Relaxed structures from a DFT study of Rh on Ga's site in Ga7AlAs8 (F-43m)

They can include metastable forms and reference structures, such as a clean host or a free molecule. Learned potentials proposed many of the starting structures, and made any amorphous part.

A periodic cell (Al4As32Ga27Rh), relaxed in r2SCAN:
64
Lattice="0 11.3396 0 -11.3396 0 0 0 0 11.3396" pbc="T T T"
Al -0.016 5.658 0.011
Ga -2.848 8.491 0.019
Al -5.683 11.324 0.011
As -1.385 1.264 1.382
As -7.104 1.418 1.402
As -9.922 4.238 1.403
As -4.24 4.231 1.412
As -7.107 7.099 1.412
As -1.43 7.071 1.428
As -10.078 9.949 1.388
As -4.268 9.91 1.426
Ga -8.553 0.017 2.8
Ga -11.323 2.789 2.799
Ga -5.677 2.827 2.826
Ga -8.51 5.663 2.827
Ga -2.843 5.661 2.838
Ga -5.679 8.498 2.838
Ga -2.851 11.318 2.848
Ga -0.022 8.485 2.852
As -4.253 1.422 4.249
As -1.416 4.232 4.236
As -7.085 4.253 4.242
As -7.108 9.924 4.236
As -9.934 1.407 4.27
As -9.918 7.084 4.251
As -4.265 7.075 4.261
As -1.432 9.908 4.265
Ga -5.665 0.017 5.66
Ga -8.498 2.842 5.659
Ga -2.831 2.829 5.672
Ga -11.324 5.675 5.661
Al -5.677 5.663 5.673
Ga -8.511 8.509 5.672
Ga -2.844 8.497 5.676
Al -0.016 11.323 5.677
As -7.068 1.432 7.066
As -1.408 1.418 7.096
As -9.909 4.273 7.065
As -4.246 4.254 7.081
As -7.086 7.095 7.082
As -1.418 7.097 7.103
As -9.921 9.932 7.097
As -4.243 9.924 7.104
Ga -8.488 0.035 8.482
Ga -2.802 0.015 8.545
Ga -5.66 2.842 8.495
Ga -11.305 2.855 8.479
Ga -8.498 5.679 8.495
Ga -2.833 5.663 8.509
Ga -11.325 8.536 8.544
Ga -5.677 8.509 8.509
As -4.271 1.404 9.93
As -9.894 1.451 9.88
As -1.408 4.238 9.917
As -7.07 4.27 9.905
As -9.936 7.068 9.929
As -4.253 7.088 9.916
As -7.104 9.932 9.918
As -1.383 9.955 10.069
Rh -11.283 0.05 11.287
Ga -2.802 2.787 11.319
Ga -8.49 2.852 11.298
Ga -5.664 5.675 11.321
Ga -8.554 8.536 11.32

A periodic cell (Al4As32Ga27Rh, atomic moments summing to 1.4 μB), relaxed in r2SCAN:
64
Lattice="0 11.3396 0 -11.3396 0 0 0 0 11.3396" pbc="T T T"
Al -0.011 5.663 0
Ga -2.836 8.505 0.011
Al -5.677 11.329 0
Rh -0.005 11.334 0.048
As -7.088 1.418 1.406
As -1.456 1.396 1.362
As -9.922 4.252 1.406
As -4.264 4.265 1.423
As -7.075 7.075 1.424
As -1.419 7.08 1.418
As -9.941 9.886 1.365
As -4.261 9.92 1.419
Ga -8.517 0.003 2.803
Ga -2.845 0.004 2.829
Ga -11.336 2.82 2.801
Ga -5.676 2.836 2.832
Ga -8.504 5.663 2.832
Ga -2.84 5.679 2.836
Ga -11.334 8.495 2.829
Ga -5.661 8.498 2.838
As -9.938 1.401 4.239
As -1.424 4.246 4.242
As -7.093 9.916 4.243
As -1.414 9.926 4.235
As -4.259 1.421 4.254
As -7.091 4.248 4.251
As -9.918 7.08 4.255
As -4.256 7.083 4.268
Ga -5.672 0.012 5.67
Ga -8.511 2.828 5.656
Ga -2.837 2.836 5.67
Ga -11.328 5.668 5.67
Al -5.676 5.664 5.671
Ga -8.504 8.503 5.671
Ga -2.826 8.513 5.658
Al -0.01 11.33 5.668
As -7.094 1.417 7.081
As -1.414 1.42 7.084
As -9.923 4.245 7.081
As -4.253 4.257 7.083
As -7.084 7.087 7.084
As -1.416 7.103 7.092
As -9.92 9.927 7.085
As -4.238 9.924 7.092
Ga -8.511 0.009 8.511
Ga -2.823 0.031 8.529
Ga -11.33 2.829 8.511
Ga -5.674 2.838 8.491
Ga -8.503 5.666 8.492
Ga -2.831 5.673 8.498
Ga -11.311 8.521 8.531
Ga -5.667 8.509 8.498
As -4.275 1.423 9.928
As -7.088 4.252 9.911
As -1.421 4.254 9.914
As -9.917 7.068 9.928
As -4.248 7.091 9.913
As -7.086 9.919 9.915
As -9.967 1.373 9.951
As -1.384 9.961 9.99
Ga -8.511 2.828 11.323
Ga -2.859 2.86 11.327
Ga -5.669 5.67 11.325
Ga -8.479 8.482 11.328

A periodic cell (Al4As32Ga27Rh, charge +2), relaxed in r2SCAN:
64
Lattice="0 11.3396 0 -11.3396 0 0 0 0 11.3396" pbc="T T T"
Ga -8.508 2.831 0.046
Al -0.009 5.668 0.006
Ga -2.84 8.5 0.019
Al -5.672 11.33 0.005
Rh -0.04 11.3 0.03
As -7.071 1.42 1.418
As -1.38 1.411 1.377
As -4.243 4.249 1.422
As -9.92 4.268 1.418
As -7.09 7.097 1.423
As -1.417 7.086 1.412
As -4.254 9.924 1.412
As -9.929 9.96 1.377
Ga -8.489 0.056 2.844
Ga -5.667 2.847 2.839
Ga -11.284 2.85 2.844
Ga -8.494 5.673 2.838
Ga -2.837 5.684 2.835
Ga -5.656 8.503 2.835
Ga -0.024 8.5 2.836
Ga -2.839 11.316 2.836
As -4.248 1.422 4.244
As -1.427 4.248 4.24
As -9.917 7.092 4.245
As -7.092 9.913 4.24
As -1.416 9.923 4.25
As -9.929 1.411 4.27
As -7.09 4.251 4.255
As -4.263 7.077 4.257
Ga -5.677 0.013 5.672
Ga -8.501 2.839 5.673
Ga -2.842 2.845 5.665
Ga -11.327 5.663 5.672
Al -5.675 5.665 5.67
Ga -8.494 8.498 5.666
Ga -2.839 8.501 5.651
Al -0.01 11.33 5.668
As -7.105 1.417 7.1
As -1.421 1.419 7.068
As -9.923 4.235 7.101
As -4.261 4.25 7.085
As -7.089 7.079 7.085
As -1.428 7.094 7.085
As -9.921 9.919 7.068
As -4.245 9.912 7.085
Ga -2.848 0.054 8.484
Ga -5.677 2.838 8.498
Ga -0.048 2.831 8.506
Ga -8.501 5.663 8.498
Ga -2.842 5.671 8.489
Ga -11.287 8.493 8.484
Ga -5.669 8.497 8.489
Ga -8.509 11.291 8.505
As -4.273 1.41 9.925
As -7.105 4.234 9.921
As -1.421 4.269 9.915
As -9.93 7.067 9.924
As -4.249 7.091 9.913
As -7.071 9.918 9.915
As -1.386 9.954 9.921
As -10.005 1.334 10.004
Ga -2.846 2.851 11.28
Ga -5.675 5.665 11.323
Ga -8.49 8.493 11.28

A periodic cell (Al4As32Ga27Rh, charge -2, atomic moments summing to 1.5 μB), relaxed in r2SCAN:
64
Lattice="0 11.3396 0 -11.3396 0 0 0 0 11.3396" pbc="T T T"
Ga -2.813 2.789 0.03
Al -0.014 5.657 0.008
Ga -8.551 8.527 0.031
Al -5.683 11.326 0.009
As -1.381 1.325 1.377
As -7.106 1.412 1.414
As -9.928 4.235 1.414
As -4.253 4.251 1.413
As -7.089 7.087 1.412
As -1.42 7.096 1.416
As -4.244 9.919 1.415
As -10.015 9.958 1.377
Ga -2.83 0.035 2.824
Ga -5.677 2.829 2.827
Ga -0.036 2.79 2.806
Ga -8.51 5.662 2.828
Ga -2.833 5.675 2.828
Ga -11.306 8.51 2.825
Ga -5.665 8.506 2.828
Ga -8.55 11.303 2.806
As -1.417 4.253 4.248
As -7.087 9.923 4.248
As -1.42 9.921 4.239
As -9.936 1.404 4.257
As -4.263 1.424 4.26
As -7.091 4.248 4.25
As -9.916 7.076 4.26
As -4.259 7.081 4.258
Ga -5.667 0.009 5.662
Ga -8.511 2.828 5.663
Ga -2.831 2.831 5.673
Ga -11.33 5.673 5.662
Al -5.677 5.664 5.671
Ga -8.509 8.508 5.673
Ga -2.831 8.509 5.663
Al -0.013 11.326 5.679
As -7.073 1.42 7.071
As -1.42 1.412 7.101
As -9.92 4.265 7.07
As -4.254 4.251 7.087
As -7.09 7.087 7.087
As -1.417 7.085 7.083
As -9.927 9.919 7.102
As -4.254 9.924 7.083
Ga -8.505 0.042 8.5
Ga -11.298 2.834 8.5
Ga -5.667 2.831 8.507
Ga -8.51 5.673 8.506
Ga -2.831 5.662 8.507
Ga -5.677 8.509 8.507
Ga -0.037 8.528 8.545
Ga -2.811 11.303 8.545
As -9.899 1.441 9.893
As -4.263 1.403 9.93
As -1.42 4.232 9.924
As -7.073 4.268 9.917
As -9.936 7.077 9.93
As -4.264 7.076 9.912
As -7.107 9.92 9.924
As -1.379 9.961 10.01
Rh -11.282 0.057 11.282
Ga -8.505 2.835 11.292
Ga -5.665 5.674 11.329
Ga -2.828 8.512 11.299

A periodic cell (Al4As32Ga27Rh, charge -4), relaxed in r2SCAN:
64
Lattice="0 11.3396 0 -11.3396 0 0 0 0 11.3396" pbc="T T T"
Al -0.011 5.662 0.005
Al -5.678 11.33 0.004
Rh -0.01 11.327 0.011
Ga -2.821 2.812 0.07
Ga -8.527 8.517 0.07
As -1.351 1.379 1.347
As -9.958 9.988 1.349
As -7.105 1.412 1.419
As -9.928 4.235 1.42
As -4.268 4.287 1.418
As -7.052 7.072 1.419
As -1.41 7.124 1.402
As -4.217 9.93 1.403
Ga -2.782 0.079 2.774
Ga -5.671 2.832 2.828
Ga -0.072 2.813 2.815
Ga -8.508 5.668 2.829
Ga -2.826 5.7 2.821
Ga -5.639 8.512 2.822
Ga -11.261 8.558 2.774
Ga -8.525 11.267 2.816
As -9.935 1.405 4.242
As -4.253 1.417 4.249
As -9.922 7.088 4.249
As -1.409 9.931 4.21
As -7.1 4.24 4.255
As -1.421 4.288 4.262
As -4.262 7.076 4.258
As -7.051 9.917 4.262
Ga -2.827 8.513 5.634
Ga -5.668 0.029 5.665
Ga -8.522 2.818 5.678
Ga -2.83 2.831 5.665
Ga -11.311 5.673 5.664
Al -5.682 5.656 5.677
Ga -8.509 8.51 5.667
Al -0.011 11.33 5.673
As -1.425 7.073 7.049
As -4.266 9.916 7.05
As -7.094 1.401 7.092
As -1.423 1.412 7.103
As -9.939 4.246 7.092
As -4.257 4.24 7.09
As -7.099 7.083 7.091
As -9.929 9.917 7.103
Ga -5.678 2.822 8.514
Ga -8.518 5.662 8.515
Ga -2.834 5.667 8.502
Ga -5.674 8.508 8.502
Ga -0.074 8.519 8.524
Ga -2.819 11.266 8.524
Ga -8.563 0.068 8.558
Ga -11.271 2.778 8.558
As -4.245 1.406 9.929
As -7.092 4.248 9.934
As -1.425 4.232 9.923
As -9.934 7.094 9.93
As -4.256 7.086 9.915
As -7.108 9.915 9.924
As -10.021 1.319 10.021
As -1.349 9.991 9.959
Ga -8.559 2.782 11.268
Ga -5.668 5.672 11.308
Ga -2.782 8.56 11.252

A periodic cell (Al4As32Ga27Rh, charge -3, atomic moments summing to 0.7 μB), relaxed in r2SCAN:
64
Lattice="0 11.3396 0 -11.3396 0 0 0 0 11.3396" pbc="T T T"
Ga -2.781 2.768 0.043
Al -0.014 5.658 0.004
Ga -8.573 8.559 0.043
Al -5.683 11.326 0.004
As -1.309 1.326 1.375
As -7.105 1.412 1.417
As -9.929 4.234 1.418
As -4.252 4.248 1.398
As -7.093 7.088 1.398
As -1.414 7.114 1.403
As -4.227 9.926 1.403
As -10.011 10.03 1.38
Ga -2.796 0.057 2.799
Ga -5.673 2.829 2.825
Ga -0.048 2.804 2.826
Ga -8.511 5.667 2.824
Ga -2.831 5.68 2.807
Ga -11.283 8.543 2.8
Ga -5.66 8.509 2.808
Ga -8.533 11.293 2.828
As -7.096 4.244 4.249
As -1.427 4.27 4.248
As -4.268 7.072 4.236
As -7.07 9.913 4.249
As -1.422 9.918 4.231
As -9.928 1.411 4.265
As -4.259 1.417 4.251
As -9.922 7.081 4.252
Ga -2.84 8.5 5.643
Ga -5.676 0.013 5.656
Ga -8.511 2.829 5.68
Ga -2.833 2.829 5.666
Ga -11.327 5.664 5.655
Al -5.681 5.659 5.666
Ga -8.511 8.507 5.667
Al -0.015 11.326 5.671
As -7.086 1.408 7.087
As -1.425 1.407 7.096
As -4.262 4.239 7.083
As -9.932 4.255 7.086
As -7.101 7.077 7.083
As -1.433 7.058 7.053
As -9.934 9.915 7.096
As -4.283 9.907 7.052
Ga -8.553 0.059 8.528
Ga -11.281 2.788 8.527
Ga -5.67 2.821 8.515
Ga -8.52 5.67 8.515
Ga -2.84 5.652 8.503
Ga -5.688 8.5 8.503
Ga -0.068 8.505 8.498
Ga -2.837 11.273 8.497
As -4.246 1.391 9.926
As -1.415 4.226 9.916
As -7.085 4.254 9.922
As -9.949 7.095 9.926
As -4.273 7.067 9.907
As -7.115 9.925 9.916
As -1.419 9.925 9.913
As -9.973 1.369 9.981
Ga -8.533 2.808 11.277
Ga -5.674 5.666 11.314
Ga -2.818 8.522 11.269
Rh -0.026 11.309 11.256

A periodic cell (Al4As32Ga27Rh, charge -1, atomic moments summing to 0.7 μB), relaxed in r2SCAN:
64
Lattice="0 11.3396 0 -11.3396 0 0 0 0 11.3396" pbc="T T T"
Ga -2.841 2.83 0.009
Al -0.016 5.657 0.007
Ga -8.512 8.498 0.006
Ga -2.842 8.496 0.012
Al -5.682 11.323 0.007
As -1.433 1.323 1.338
As -10.025 9.9 1.334
As -7.105 1.414 1.403
As -9.925 4.237 1.405
As -4.266 4.259 1.423
As -7.081 7.075 1.42
As -1.426 7.074 1.43
As -4.263 9.915 1.429
Ga -2.84 0.017 2.825
Ga -5.681 2.826 2.83
Ga -0.018 2.782 2.777
Ga -8.512 5.661 2.83
Ga -2.843 5.666 2.843
Ga -11.329 8.498 2.829
Ga -5.675 8.499 2.841
Ga -8.564 11.324 2.775
As -9.943 1.399 4.244
As -7.091 4.249 4.247
As -1.414 4.235 4.24
As -7.107 9.927 4.238
As -1.424 9.919 4.24
As -4.26 1.42 4.257
As -9.921 7.08 4.256
As -4.259 7.084 4.27
Ga -5.667 0.014 5.664
Ga -8.511 2.828 5.653
Ga -2.831 2.827 5.674
Ga -11.328 5.673 5.664
Al -5.678 5.663 5.674
Ga -8.514 8.509 5.673
Ga -2.829 8.511 5.673
Al -0.014 11.323 5.674
As -7.076 1.424 7.067
As -1.407 1.417 7.101
As -9.916 4.263 7.064
As -4.247 4.255 7.084
As -7.085 7.095 7.084
As -1.41 7.102 7.102
As -9.923 9.93 7.103
As -4.234 9.933 7.104
Ga -8.497 0.042 8.5
Ga -11.299 2.846 8.499
Ga -5.666 2.836 8.495
Ga -8.503 5.671 8.493
Ga -2.83 5.669 8.507
Ga -5.67 8.512 8.507
Ga -2.792 0.009 8.569
Ga -11.331 8.536 8.564
As -9.902 1.44 9.894
As -4.273 1.415 9.934
As -1.417 4.24 9.918
As -7.072 4.268 9.905
As -9.922 7.062 9.932
As -4.254 7.087 9.916
As -7.101 9.923 9.918
As -1.371 9.954 10.071
Rh -11.288 0.048 11.299
Ga -8.496 2.845 11.293
Ga -5.665 5.674 11.323

A periodic cell (Al4As32Ga27Rh, charge +1, atomic moments summing to 0.7 μB), relaxed in r2SCAN:
64
Lattice="0 11.3396 0 -11.3396 0 0 0 0 11.3396" pbc="T T T"
Al -0.015 5.662 0.01
Ga -2.846 8.494 0.017
Al -5.677 11.325 0.01
Rh -0.005 11.335 0.001
As -7.086 1.421 1.408
As -1.395 1.352 1.392
As -4.246 4.243 1.419
As -9.919 4.254 1.408
As -7.096 7.094 1.419
As -1.424 7.08 1.42
As -9.988 9.945 1.392
As -4.259 9.916 1.42
Ga -8.51 0.039 2.828
Ga -11.301 2.83 2.828
Ga -5.673 2.837 2.833
Ga -8.503 5.667 2.833
Ga -2.84 5.673 2.836
Ga -5.667 8.5 2.836
Ga -0.021 8.493 2.843
Ga -2.846 11.319 2.843
As -4.253 1.422 4.248
As -1.424 4.243 4.242
As -7.087 4.253 4.249
As -9.918 7.087 4.248
As -7.096 9.916 4.242
As -9.933 1.407 4.269
As -4.263 7.077 4.257
As -1.425 9.915 4.256
Ga -5.672 0.017 5.668
Ga -8.499 2.84 5.662
Ga -2.837 2.837 5.67
Ga -11.323 5.668 5.668
Al -5.675 5.665 5.67
Ga -8.503 8.503 5.67
Ga -2.841 8.498 5.662
Al -0.014 11.325 5.673
As -7.087 1.427 7.083
As -1.412 1.421 7.082
As -9.913 4.253 7.083
As -4.254 4.253 7.082
As -7.087 7.085 7.082
As -1.425 7.093 7.092
As -9.918 9.928 7.082
As -4.246 9.915 7.092
Ga -8.499 0.003 8.496
Ga -2.831 0.038 8.506
Ga -11.337 2.84 8.496
Ga -5.666 2.84 8.496
Ga -8.5 5.673 8.496
Ga -2.838 5.667 8.499
Ga -11.302 8.509 8.506
Ga -5.673 8.502 8.499
As -9.951 1.389 9.946
As -4.273 1.406 9.928
As -7.088 4.252 9.909
As -1.412 4.254 9.914
As -9.934 7.067 9.928
As -4.252 7.087 9.914
As -7.086 9.928 9.914
As -1.396 9.943 9.982
Ga -8.5 2.84 11.334
Ga -2.831 2.829 11.295
Ga -5.672 5.668 11.319
Ga -8.511 8.509 11.295

A periodic cell (Al4As32Ga27Rh), relaxed in r2SCAN:
64
Lattice="0 11.3396 0 -11.3396 0 0 0 0 11.3396" pbc="T T T"
Ga -11.324 0.039 0.04
Al -5.678 0.001 0.013
Ga -2.796 2.848 0.027
Ga -2.825 8.501 0.007
As -7.097 1.432 1.413
As -4.253 4.249 1.415
As -9.875 4.292 1.362
As -7.066 7.107 1.401
As -1.398 7.074 1.41
As -9.921 9.918 1.418
As -4.244 9.927 1.411
As -1.374 1.465 1.565
Ga -8.549 0.047 2.823
Ga -5.669 2.83 2.837
Rh -11.269 2.897 2.784
Ga -2.794 5.632 2.821
Ga -8.486 5.685 2.794
Ga -5.655 8.511 2.816
Ga -0.004 8.503 2.837
Ga -2.842 11.331 2.85
As -10.079 1.434 4.239
As -1.383 4.096 4.218
As -7.097 4.255 4.236
As -9.92 7.074 4.237
As -7.104 9.935 4.243
As -4.265 1.406 4.262
As -4.244 7.061 4.252
As -1.431 9.904 4.259
Ga -8.545 2.846 5.625
Ga -11.324 5.626 5.633
Ga -2.851 2.817 5.686
Al -5.679 5.657 5.666
Ga -8.508 8.501 5.66
Ga -2.842 8.49 5.668
Ga -5.681 11.335 5.67
Al -0.044 11.311 5.699
As -7.102 1.422 7.072
As -1.433 1.409 7.105
As -9.919 4.25 7.093
As -4.249 4.259 7.085
As -7.082 7.092 7.076
As -1.412 7.07 7.071
As -9.914 9.925 7.081
As -4.254 9.92 7.088
Ga -8.506 0.005 8.504
Ga -0.004 2.831 8.504
Ga -5.656 2.852 8.497
Ga -8.494 5.683 8.498
Ga -2.828 5.665 8.505
Ga -11.316 8.512 8.496
Ga -5.668 8.506 8.501
Ga -2.841 11.338 8.52
As -9.919 1.428 9.928
As -4.247 1.414 9.946
As -7.063 4.267 9.899
As -1.4 4.26 9.928
As -9.912 7.103 9.905
As -4.242 7.092 9.919
As -7.08 9.93 9.915
As -1.412 9.935 9.939
Ga -8.482 2.869 11.312
Al -11.3 5.684 11.32
Ga -5.66 5.678 11.33
Ga -8.495 8.512 11.325

A periodic cell (Al4As32Ga27Rh, atomic moments summing to 1.4 μB), relaxed in r2SCAN:
64
Lattice="0 11.3396 0 -11.3396 0 0 0 0 11.3396" pbc="T T T"
Ga -11.316 0.04 0.038
Ga -8.502 2.85 0.008
Ga -2.832 2.866 0.002
Al -11.332 5.655 0.017
As -7.077 1.419 1.407
As -9.954 4.216 1.444
As -4.268 4.268 1.41
As -7.086 7.092 1.406
As -1.414 7.093 1.408
As -9.909 9.923 1.421
As -4.244 9.928 1.408
As -1.409 1.482 1.484
Ga -2.836 0.003 2.844
Ga -5.669 2.835 2.83
Ga -8.504 5.663 2.816
Ga -2.852 5.695 2.818
Ga -5.66 8.503 2.82
Ga -0.001 8.509 2.829
Ga -8.47 11.332 2.831
Rh -11.333 2.82 2.877
As -9.924 1.385 4.227
As -1.451 4.213 4.18
As -7.083 4.257 4.244
As -9.918 7.087 4.239
As -4.263 1.415 4.255
As -4.261 7.092 4.262
As -7.07 9.909 4.256
As -1.412 9.923 4.252
Ga -8.5 2.832 5.645
Ga -11.33 5.641 5.623
Ga -2.842 2.836 5.664
Al -5.674 5.667 5.67
Ga -8.501 8.502 5.669
Ga -2.832 8.509 5.663
Al -11.328 11.33 5.668
Ga -5.664 11.334 5.674
As -7.083 1.414 7.086
As -1.408 1.421 7.072
As -9.922 4.243 7.07
As -4.251 4.26 7.085
As -7.086 7.085 7.085
As -1.413 7.077 7.068
As -9.916 9.917 7.09
As -4.242 9.924 7.093
Ga -2.821 0.014 8.499
Ga -5.662 2.848 8.505
Ga 0 2.835 8.498
Ga -8.508 5.674 8.497
Ga -2.831 5.673 8.499
Ga -11.319 8.502 8.507
Ga -5.667 8.508 8.498
Ga -8.501 11.338 8.505
As -9.916 1.427 9.922
As -4.244 1.414 9.926
As -7.089 4.257 9.912
As -1.409 4.261 9.915
As -9.93 7.074 9.928
As -4.248 7.094 9.917
As -7.081 9.924 9.92
As -1.407 9.944 9.933
Al -5.665 0 11.338
Ga -5.677 5.68 11.323
Ga -8.504 8.503 11.325
Ga -2.827 8.514 11.334

A periodic cell (Al4As32Ga27Rh, charge +2), relaxed in r2SCAN:
64
Lattice="0 11.3396 0 -11.3396 0 0 0 0 11.3396" pbc="T T T"
Ga -8.501 2.802 0.014
Ga -5.672 5.684 0.001
Al -0.044 5.66 0.025
Al -5.661 11.337 0
As -7.06 1.425 1.419
As -1.38 1.459 1.429
As -4.255 4.263 1.424
As -7.101 7.076 1.423
As -1.412 7.115 1.419
As -9.914 9.918 1.427
As -4.242 9.933 1.418
As -9.994 4.177 1.514
Ga -8.474 0.002 2.792
Ga -5.657 2.841 2.842
Ga -2.838 5.707 2.792
Ga -5.667 8.503 2.826
Ga 0.001 8.518 2.844
Ga -2.834 0 2.862
Rh -0.03 2.799 2.881
Ga -8.501 5.673 2.891
As -9.918 1.46 4.226
As -1.375 4.253 4.22
As -4.249 1.426 4.256
As -7.055 4.266 4.26
As -9.915 7.113 4.261
As -4.241 7.091 4.272
As -7.083 9.933 4.268
As -1.407 9.931 4.257
Ga -5.655 0.006 5.677
Al -0.017 0.001 5.686
Ga -2.832 2.82 5.68
Ga -8.472 2.897 5.68
Ga -11.28 5.694 5.684
Al -5.659 5.687 5.689
Ga -8.489 8.515 5.688
Ga -2.827 8.522 5.673
As -7.084 1.415 7.087
As -1.41 1.427 7.095
As -9.915 4.256 7.105
As -4.239 4.265 7.088
As -7.082 7.093 7.103
As -1.416 7.093 7.086
As -9.912 9.932 7.091
As -4.246 9.929 7.094
Ga -2.83 0.011 8.503
Ga -11.338 2.838 8.506
Ga -5.67 2.861 8.517
Ga -8.5 5.689 8.52
Ga -2.834 5.687 8.505
Ga -11.31 8.502 8.522
Ga -5.662 8.516 8.506
Ga -8.487 11.335 8.508
As -9.911 1.424 9.912
As -4.244 1.415 9.931
As -7.101 4.266 9.945
As -1.412 4.264 9.909
As -4.253 7.095 9.928
As -7.079 9.92 9.929
As -1.417 9.936 9.929
As -9.924 7.064 9.961
Ga -2.841 2.894 11.319
Ga -8.496 8.503 11.336
Ga -2.835 8.518 11.335
Ga -11.281 11.338 11.327

A periodic cell (Al4As32Ga27Rh, charge -2, atomic moments summing to 1.5 μB), relaxed in r2SCAN:
64
Lattice="0 11.3396 0 -11.3396 0 0 0 0 11.3396" pbc="T T T"
Ga -0.04 0.028 0.039
Ga -2.806 2.788 0.031
Al -11.308 5.661 0.007
Ga -5.665 5.666 0.003
Ga -8.51 8.504 0
Ga -2.827 8.499 0.001
Al -5.682 11.335 0.008
As -7.098 1.416 1.419
As -4.24 4.25 1.417
As -9.87 4.296 1.369
As -7.069 7.104 1.413
As -1.416 7.071 1.42
As -9.922 9.93 1.42
As -4.256 9.914 1.405
As -1.367 1.467 1.508
Ga -2.821 0.014 2.787
Ga -5.668 2.833 2.836
Rh -11.259 2.904 2.765
Ga -8.498 5.672 2.792
Ga -11.338 8.501 2.836
Ga -5.658 8.51 2.822
Ga -8.545 0.038 2.877
Ga -2.806 5.635 2.88
As -10.018 1.438 4.23
As -1.368 4.158 4.202
As -7.081 9.925 4.246
As -1.42 9.931 4.247
As -4.237 1.416 4.252
As -7.1 4.25 4.251
As -9.923 7.068 4.254
As -4.262 7.083 4.259
Ga -8.545 2.792 5.63
Ga -0.04 5.627 5.64
Al -11.327 0.003 5.665
Ga -5.666 0.008 5.662
Ga -2.824 2.88 5.655
Al -5.681 5.659 5.671
Ga -8.506 8.503 5.661
Ga -2.829 8.504 5.658
As -7.083 1.424 7.084
As -1.422 1.42 7.077
As -9.919 4.25 7.078
As -4.257 4.263 7.095
As -7.089 7.087 7.086
As -1.412 7.092 7.086
As -9.918 9.923 7.084
As -4.248 9.925 7.08
Ga -8.507 0.008 8.504
Ga -2.832 0.008 8.502
Ga -5.657 2.845 8.498
Ga 0.001 2.833 8.503
Ga -8.508 5.67 8.505
Ga -2.825 5.666 8.507
Ga -11.32 8.511 8.499
Ga -5.666 8.508 8.5
As -9.925 1.417 9.938
As -4.262 1.408 9.926
As -1.415 4.247 9.937
As -7.068 4.255 9.905
As -9.93 7.091 9.918
As -4.25 7.084 9.921
As -7.091 9.921 9.92
As -1.415 9.923 9.916
Ga -8.497 2.873 11.336

A periodic cell (Al4As32Ga27Rh, charge -4), relaxed in r2SCAN:
64
Lattice="0 11.3396 0 -11.3396 0 0 0 0 11.3396" pbc="T T T"
Ga -0.07 0.011 0.018
Ga -2.806 2.759 0.033
Ga -8.517 2.902 0.044
Ga -5.659 5.658 0.027
Ga -8.519 8.479 0.012
Ga -2.825 8.501 0.002
Al -5.687 11.328 0.01
Al -11.319 5.593 0.086
As -7.098 1.406 1.429
As -4.213 4.25 1.435
As -7.067 7.1 1.428
As -1.423 7.071 1.432
As -9.916 9.939 1.415
As -4.257 9.91 1.406
As -1.346 1.464 1.46
As -9.933 4.216 1.466
Ga -2.793 0.042 2.753
Ga -5.666 2.836 2.842
Rh -0.048 2.929 2.76
Ga -8.515 5.64 2.775
Ga -11.338 8.509 2.838
Ga -5.671 8.521 2.819
Ga -8.568 0.052 2.918
Ga -2.814 5.664 2.923
As -4.206 1.431 4.247
As -10.057 1.515 4.162
As -1.356 4.234 4.215
As -1.42 9.951 4.245
As -7.101 4.249 4.271
As -9.922 7.067 4.255
As -4.294 7.113 4.276
As -7.066 9.94 4.251
Al -11.303 0.052 5.624
Ga -8.571 2.763 5.626
Ga -2.791 2.924 5.632
Ga -5.649 0.024 5.662
Al -5.69 5.665 5.691
Ga -0.072 5.664 5.67
Ga -8.511 8.518 5.657
Ga -2.834 8.523 5.665
As -7.067 1.433 7.082
As -1.419 1.433 7.064
As -9.917 4.265 7.08
As -4.255 4.269 7.105
As -7.113 7.091 7.1
As -1.42 7.131 7.108
As -4.251 9.934 7.087
As -9.931 9.951 7.067
Ga -8.512 0.024 8.499
Ga -2.834 0.018 8.497
Ga -11.338 2.839 8.508
Ga -5.67 2.864 8.502
Ga -8.522 5.664 8.546
Ga -2.825 5.671 8.517
Ga -11.302 8.517 8.504
Ga -5.676 8.509 8.508
As -4.287 1.411 9.911
As -7.068 4.252 9.927
As -4.254 7.083 9.933
As -7.112 9.921 9.923
As -1.419 9.915 9.889
As -9.922 1.425 9.953
As -1.423 4.244 9.95
As -9.965 7.058 9.965

A periodic cell (Al4As32Ga27Rh, charge -3, atomic moments summing to 0.7 μB), relaxed in r2SCAN:
64
Lattice="0 11.3396 0 -11.3396 0 0 0 0 11.3396" pbc="T T T"
Ga -0.067 0.054 0.046
Ga -8.517 2.893 0.031
Al -11.31 5.623 0.04
Ga -5.674 5.672 0.006
Ga -8.528 8.505 0.009
Ga -2.823 8.498 0.003
Al -5.687 11.329 0.005
As -7.097 1.415 1.42
As -9.918 4.259 1.435
As -4.246 4.25 1.407
As -7.074 7.112 1.416
As -1.42 7.062 1.428
As -4.258 9.91 1.403
As -9.931 9.953 1.427
As -1.42 1.509 1.468
Ga -2.814 0.034 2.764
Rh -11.27 2.823 2.752
Ga -5.667 2.836 2.838
Ga -8.5 5.652 2.777
Ga -5.66 8.512 2.817
Ga 0.001 8.505 2.836
Ga -8.545 0.054 2.904
Ga -2.812 5.621 2.892
As -1.323 4.144 4.141
As -4.228 1.419 4.249
As -9.918 7.064 4.247
As -7.076 9.922 4.245
As -1.413 9.954 4.24
As -9.968 1.481 4.268
As -7.092 4.254 4.261
As -4.263 7.093 4.258
Al -11.298 0.031 5.647
Ga -2.79 2.902 5.619
Ga -0.047 5.613 5.621
Ga -2.819 8.511 5.65
Ga -5.656 0.006 5.66
Ga -8.5 2.774 5.668
Al -5.672 5.662 5.676
Ga -8.509 8.503 5.66
As -7.051 1.412 7.106
As -1.416 1.424 7.064
As -9.915 4.249 7.075
As -4.239 4.26 7.087
As -7.094 7.082 7.09
As -1.404 7.098 7.077
As -9.92 9.928 7.082
As -4.242 9.916 7.076
Ga -8.51 0.011 8.509
Ga -2.828 0.007 8.492
Ga -11.338 2.835 8.503
Ga -5.658 2.858 8.498
Ga -8.523 5.669 8.519
Ga -2.815 5.668 8.502
Ga -11.312 8.51 8.5
Ga -5.667 8.504 8.501
As -9.924 1.425 9.948
As -4.288 1.393 9.894
As -1.421 4.241 9.94
As -7.08 4.256 9.916
As -9.95 7.079 9.939
As -4.246 7.08 9.922
As -7.101 9.915 9.922
As -1.412 9.922 9.912
Ga -2.85 2.769 11.333
